{"formula": "hydroxylated monoclinic HfO2(-111), with 2.3 terminal OH and 2.3 bridging OH per nm²", "case": "band of the bend of OH bonded to two Hf (the higher in wavenumber of 2 such; one mode per cell) at the reacting site after the step O-H* + MoF6 → O-MoF5* + HF, 1.3 nm² cell", "xc": "rev-vdW-DF2", "remark": "such values missed their lab check in r2SCAN+rVV10; other bonds also changed, which the equation doesn't show; the product may have lower forms", "harmonic frequency [cm^-1]": 1049}
{"formula": "alpha-quartz SiO2", "sg": "P3221", "case": "S on O's site next to Sn on Si's site, charge +3, spin 1/2, about C1 symmetry", "xc": "DD-PBE0 on HSE06 geometries", "total net spin on oxygen atoms [electrons]": 0.34, "total net spin on sulfur atoms [electrons]": 0.66, "total net spin on silicon atoms [electrons]": 0.00, "total net spin on tin atoms [electrons]": 0.00}
{"formula": "originally adsorbate-free Ge(100) with buckled dimer rows in p(2×2) order, with 6.3 HCl nm⁻² added by adsorption", "case": "removal of one surface atom as GeCl4(g), 1.28 nm² surface cell", "xc": "r2SCAN+rVV10", "remark": "not checked against measurements; a rebuilt layer, which a real surface needn't reach; an upper bound", "E_removal (easiest site found, any ligands from the surface) [eV]": 3.63}
{"formula": "self-trapped holes (a peroxide at charge +2) in amorphous Ga-Zn oxide (Ga:Zn = 5:1)", "case": "average of sites at the valence band top, EF set to the conduction band minimum, perfect film as the energy zero", "xc": "DD-PBE0", "remark": "a learned potential made the glass; not checked against measurements, and a related check on crystals missed", "charged-state formation energy (q = +2) [eV]": 6.25}
{"formula": "AlH(CH3)2* → Al(CH3)2* + H* on Al-precovered Al/Rh-terminated RhAl(110) (15.8 Al/nm²)", "case": "surface cell area 1.01 nm²", "xc": "rev-vdW-DF2", "remark": "the surface itself rearranges", "dTS(Al-H), breaking bond [angstrom]": 2.94, "absolute value of the transition-state imaginary frequency, frozen slab [cm^-1]": 38, "ZPE correction to the forward barrier [eV]": -0.05}
{"formula": "aqueous [VCl2(OH)2(H2O)2]⁻", "case": "octahedral, triplet", "xc": "B3LYP-D4/C-PCM with no outer waters", "largest harmonic wavenumber [cm^-1]": 3818}
{"formula": "amorphous In-Zn mixed oxide with a molar In-to-Zn ratio of 1:2", "case": "Zn atom (bonded to 5 O; to 4 O without the defect; 2.62 Å from the defect) at interstitial H (charge -1; as a hydroxyl; nearest metals Zn at 2.2 Å, Zn at 2.5 Å, Zn at 2.6 Å, In at 2.8 Å and In at 2.9 Å)", "xc": "r2SCAN meta-GGA", "remark": "such values missed their lab check; a learned potential made the glass; it may ionize in a larger cell; metals trap two of the electrons, and in HSE06 such forms are almost never as stable as charge +1", "⁶⁷Zn quadrupolar coupling constant C_Q [MHz]": 15.9, "EFG asymmetry parameter η": 0.76}
{"formula": "a single Mo adatom on Al(111) with Zr in a quarter of its top layer", "xc": "r2SCAN+rVV10", "remark": "this method missed its lab check on metal adatoms; probably depends on the cell's size; functionals disagree on its spin; the added element's arrangement is assumed; one such structure, met by chance", "adsorption energy relative to the gas-phase atom after incorporation into or restructuring of the surface [eV]": -3.336}
{"formula": "beta-trisilicon tetranitride", "case": "vacancy–C complex (V_N–C_N), 3-fold Si-coordinated N site (mean distance 1.73 Å) and 3-fold Si-coordinated N site (mean distance 1.74 Å), total magnetic moment 0 μB for q = +2 and 1 μB for q = +1, metastable configuration for q = +1", "xc": "HSE06 hybrid DFT", "remark": "one charge is never the lowest (negative U); such energies were too low in their lab check", "vertical emission energy for radiative electron capture at charge state +2 [eV]": 2.21, "vertical absorption energy for exciting a valence band electron to the defect at charge +2 [eV]": 3.56}
{"formula": "Mo–N bond cleavage in MoO2(OH)-NHMoO2OH (a cluster model of an oxidized molybdenum nitride surface) by OH⁻ in aqueous solution", "case": "microsolvated by 3 additional H2O, c(etchant) = 1 mol/L, bond hydrolysis", "xc": "r2SCAN-D4/SMD//B3LYP-D4", "remark": "this method missed its lab check; the metal has fewer neighbors than in many solids, so may react far more easily than its film; the metal may hold too few waters; ωB97M-V's barriers on metals are below measured ones; forms with a further bridge, which can be much lower, were left out", "Gibbs free energy barrier at 25 °C (largest rise from the reactants or any preceding minimum) [kJ mol⁻¹]": 1.8, "lg(k/s⁻¹) per bond from Eyring theory at 25 °C and c(etchant) = 1 mol/L": 12.5}
{"formula": "m-zirconium(IV) oxide", "case": "S substituting for O (S_O), charge +3, spin 1/2, on the O site with 3 Zr at a mean 2.09 Å, about C1 symmetry, nucleus: O with 1 S at 1.64 Å and 3 Zr at 2.25 to 2.38 Å, 1.64 Å from the atom with the most spin", "xc": "HSE06 hybrid DFT", "remark": "this charge is never the stable one", "isotropic hyperfine parameter a for ¹⁷O [MHz]": -13.4, "axial component of the ¹⁷O hyperfine tensor, (A∥ − A_iso)/2 [MHz]": -19.6, "CQ(¹⁷O) [MHz]": -8.08, "EFG asymmetry parameter η": 0.05, "local spin population from Voronoi analysis [electrons]": 0.103, "s contribution to the site's PAW-sphere spin magnetisation [electrons]": 0.002}
{"formula": "Ir(cyclo[CH2CHCHCHCHCH])(ethylcyclopentadienyl)* → Ir(ethylcyclopentadienyl)* + cyclo[CH2CHCHCHCHCH]* on the Ir(100) surface", "xc": "r2SCAN+rVV10//rev-vdW-DF2", "remark": "the same calculation in rev-vdW-DF2 missed its lab check; an adsorbate's ring lies on the surface, and has nearly left its metal", "activation energy from the adsorbed reactant [eV]": 0.80}
{"formula": "4H-SiC(0001), with one H on each top Si atom", "case": "reaction Si-H* + SiH3(NiPr2) → Si-SiH3* + HNiPr2 (ligand exchange on a hydrogen-ended surface), 0.98 nm² cell", "xc": "r2SCAN+rVV10", "remark": "on the hexagonally stacked one of this polytype's two terraces", "top of the slab's occupied states referenced to vacuum before the step [eV]": -6.13, "slab LUMO energy relative to vacuum before the reaction step [eV]": -3.29, "position of the slab's highest filled level on the vacuum scale following the reaction and release of any volatile product [eV]": -6.13, "lowest unoccupied energy level of the product slab with respect to vacuum, without any gaseous by-product [eV]": -3.29}
{"formula": "SnO2 in non-crystalline form", "case": "reaction Sn-O + H2O → Sn-OH + H-O of one molecule with one Sn-O bond, representative scissile bond of 2.22 Å, attacked Sn center 7-fold coordinated by O, departing O 3-fold by Sn, angled 113° and 139° from that bond", "xc": "rev-vdW-DF2 on r2SCAN+rVV10 geometries", "remark": "barely checked against measurements; a learned potential made the glass; probably about 0.2 eV too low, to judge by coupled cluster on molecules; the search is unsure in glasses with a metal; the attacked bond doesn't fully break", "TS energy (relative to the isolated molecule and bare glass) [eV]": 2.07}
{"formula": "reaction of RuF5 with SiHCl3 to form Ru(SiCl3)F4 and HF in the gas phase", "xc": "r2SCAN-D4//ωB97X-D3(BJ)", "remark": "not checked against measurements; a species has a lower, rearranged form", "ΔrH(298 K) [kJ mol⁻¹]": -117.1}
{"formula": "amorphous Ga-Zn mixed oxide with a molar Ga-to-Zn ratio of 2:1", "case": "O atom (bonded to 2 Ga and 1 Zn; 3.65 Å from the defect) at interstitial H (charge -1; as H on metal; nearest metals Ga at 1.6 Å, Zn at 1.9 Å, Ga at 3.0 Å, Ga at 3.3 Å and Ga at 3.6 Å)", "xc": "HSE06 on r2SCAN geometries", "remark": "such values missed their lab check; a learned potential made the glass; usually not the lowest form at this charge; includes a lasting rearrangement of the glass; the sign means little, as η is near 1", "¹⁷O quadrupolar coupling constant C_Q [MHz]": -4.64}
{"formula": "antipolar orthorhombic (Pbca) HfO2 with N on 3.12% of the anion sites and H on 3.12% of the anion sites", "case": "variable-cell relaxation to zero stress, Hf32O60N2H2 supercell", "xc": "r2SCAN+rVV10", "average QTAIM atomic charge of Hf [e]": 2.71, "average QTAIM atomic charge of O [e]": -1.37, "average QTAIM atomic charge of N [e]": -1.73, "average QTAIM atomic charge of H [e]": -0.65}
{"formula": "an O vacancy in amorphous Sn-Zn oxide (Sn:Zn = 2:1)", "case": "mean over sites", "xc": "HISS", "remark": "a learned potential made the glass; not checked against measurements; only 4 of 12 sites gave a value; in r2SCAN it would probably ionise first at most sites; a larger cell would probably lower r2SCAN's barrier at most sites", "Em,min for one vacancy hop, q = 0 [eV]": 2.83}
{"formula": "low-density amorphous InGaZnO4 (5.24 g/cm³)", "case": "O atom (bonded to 3 In and 1 Zn; 3.53 Å from the defect) at interstitial H (charge +1; as a hydroxyl; nearest metals Zn at 2.4 Å, Zn at 2.4 Å, Zn at 2.7 Å, In at 2.8 Å and Ga at 2.9 Å)", "xc": "r2SCAN meta-GGA", "remark": "such values missed their lab check; a learned potential made the glass; includes a lasting rearrangement of the glass", "¹⁷O quadrupolar coupling constant C_Q [MHz]": -2.99, "EFG asymmetry parameter η": 0.27}
{"formula": "SiH4(ads) → SiH3(ads) + H(ads) on Si-terminated NbSi2(10-12), CH3O-precovered at 7.8 nm⁻²", "case": "surface cell area 1.53 nm²", "xc": "RPBE//rev-vdW-DF2", "remark": "the surface itself rearranges; an adsorbed state may be short-lived; it may split as it lands; the layer rearranges into a higher form than its reference, and a lower one may exist; no saddle was found on the path", "proposed-path barrier height above the adsorbed initial state [eV]": 1.21}
{"formula": "gas-phase dissociative ionization e⁻ + TiCl4(thf) → TiCl4⁺ + THF + 2 e⁻", "case": "thf: tetrahydrofuran", "xc": "r2SCAN-D4//ωB97X-D3(BJ)", "remark": "not checked against measurements", "thermochemical threshold Eth(0 K) [eV]": 11.69}
{"formula": "the reaction Cu(hfac)(cod)(g) + Zn(C2H5)2(g) → Cu(s) + Zn(C2H5)(hfac)(g) + cod(g) + 1/2 C2H4(g) + 1/2 C2H6(g)", "case": "cod: 1,5-cyclooctadiene, hfac: hexafluoroacetylacetonate", "xc": "RPBE//rev-vdW-DF2", "remark": "this method missed its lab check, putting depositions too far uphill", "electronic energy of reaction [eV]": -0.88, "Gibbs free energy change at 200 °C for gaseous reactants and products each at 1 bar [eV]": -1.67, "Gibbs free energy change at 300 °C for gaseous reactants and products each at 1 bar [eV]": -1.83, "Gibbs free energy change at 400 °C for gaseous reactants and products each at 1 bar [eV]": -1.98}
{"formula": "the gas-phase ion-pair formation e⁻ + CF3CHFCF3 → CF3CHFCF2⁺ + F⁻ + e⁻", "case": "parent molecule: 1,1,1,2,3,3,3-heptafluoropropane", "xc": "CCSD(T)//ωB97X-D3(BJ)", "remark": "not checked against measurements", "thermochemical threshold Eth(0 K) [eV]": 10.71}
{"formula": "amorphous oxide with a metal composition of In:Ga:Zn = 2:3:1", "case": "O atom (bonded to 4 In; 2.94 Å from the defect) at an O vacancy (charge 0; the missing O was bonded to 3 In; nearest metals In at 1.8 Å, In at 2.0 Å, In at 2.5 Å, Zn at 3.4 Å and Ga at 3.5 Å)", "xc": "HSE06 on r2SCAN geometries", "remark": "such values missed their lab check; a learned potential made the glass", "¹⁷O quadrupolar coupling constant C_Q [MHz]": 4.10}
{"formula": "N at the coincidence interface of Cu(111) with N-terminated wurtzite AlN(000-1)", "case": "substitutional solute on the Cu sublattice at 1.8 Å from the interfacial plane, 0.72 nm² per solute, 13:9 supercell matching, rotation 13.9°, in-plane strain in AlN of -2.2% and -2.2%", "xc": "r2SCAN meta-GGA", "remark": "not checked against measurements; an idealized interface, with no sites tried inside the AlN; the cell's two interfaces act on each other across the thin layer; the solute relaxes over 1 Å off that site", "segregation energy relative to an interstitial site in bulk Cu (negative = favorable segregation) [eV]": -0.20}
{"formula": "am-Ga2O3", "case": "O atom (bonded to 3 Ga; 2.46 Å from the defect) at interstitial H (charge -1; as H on metal; nearest metals Ga at 1.6 Å, Ga at 1.8 Å, Ga at 3.3 Å, Ga at 3.3 Å and Ga at 3.4 Å)", "xc": "HSE06 on r2SCAN geometries", "remark": "such values missed their lab check; a learned potential made the glass; usually not the lowest form at this charge", "¹⁷O quadrupolar coupling constant C_Q [MHz]": 5.86}
{"formula": "cubic BN (F-43m) with C/(C+N) = 3.12% (2.7×10²¹ cm⁻³)", "case": "ordered neutral dopants, r2SCAN lattice parameters of the pristine host, site symmetry -43m, spin-orbit coupling neglected", "xc": "TASK on r2SCAN geometries", "remark": "not checked against measurements; another form is close in energy, and other methods may prefer it", "shift of the lowest split CBM level upon doping [eV]": 0.080, "fraction of conduction-band-edge spectral weight in the lowest of the split levels [%]": 67, "conduction band edge shift ΔEc on doping (second-lowest split level) [eV]": 0.191, "spectral weight of the second-lowest level formed by splitting of the conduction band edge Ec [%]": 33}
{"formula": "a bilayer of MoSSe (S-Mo-Se from the bottom) on MoSSe (Se-Mo-S from the bottom) midway between AbA BcB and AbA CaC stacking", "case": "under a vertical pressure of 1 GPa, sites lettered from the bottom, anions in capitals", "xc": "rev-vdW-DF2", "remark": "not checked against measurements; sensitive to the choice of valence shells", "generalized stacking fault energy (enthalpy) relative to AbA BcB [meV per unit cell]": 24.11, "interlayer gap Δz between the interfacial atomic planes [angstrom]": 2.977}
{"formula": "amorphous Ga-Zn oxide (Ga:Zn = 1:5)", "case": "Zn atom (bonded to 4 O; 2.60 Å from the defect) at an O vacancy (charge 0; the missing O was bonded to 2 Ga and 1 Zn; nearest metals Ga at 1.3 Å, Ga at 1.5 Å, Zn at 2.6 Å, Zn at 3.1 Å and Zn at 3.1 Å)", "xc": "HSE06 on r2SCAN geometries", "remark": "such values missed their lab check; a learned potential made the glass", "⁶⁷Zn quadrupolar coupling constant C_Q [MHz]": -20.4}
{"formula": "oxidation of SiH3–SnH3 (SiGeSn model cluster) at the Si–Sn bond by CH3COOOH(aq)", "case": "stepwise oxidative pathway, 1 M etchant, 3 added explicit waters", "xc": "LC-ωPBE-D3(BJ)/SMD//B3LYP-D4", "remark": "this method missed its lab check", "Gibbs free energy barrier at 25 °C (largest rise from the reactants or any preceding minimum) [kJ mol⁻¹]": 115.2, "lg(k/s⁻¹) per bond from Eyring theory at 25 °C and c(etchant) = 1 mol/L": -7.4}
{"formula": "zirconium(IV) silicate", "sg": "I41/amd", "case": "P–N complex (P_Si–N_O), spin-1/2 center with charge +1, near-Cs symmetry", "xc": "PBEsol on HSE06 geometries", "total net spin on nitrogen atoms [electrons]": 0.73, "total net spin on oxygen atoms [electrons]": 0.27, "total net spin on phosphorus atoms [electrons]": 0.01, "total net spin on silicon atoms [electrons]": 0.00, "total net spin on zirconium atoms [electrons]": -0.01}
{"formula": "sixfold-coordinated site on the α-AlF3 (01-12) surface", "case": "reaction Al(dmae)2* + F* + Hdmae(g) → Al(dmae)3* + HF(g) (dmae = 2-dimethylaminoethoxide) at a top Al atom (originally bonded to 6 F), 1.92 nm² surface cell", "xc": "HSE06-D3(BJ)//r2SCAN+rVV10", "remark": "not checked against measurements; a state may be metastable; crowded by its periodic images", "energy of reaction for ligand uptake [eV]": 0.26}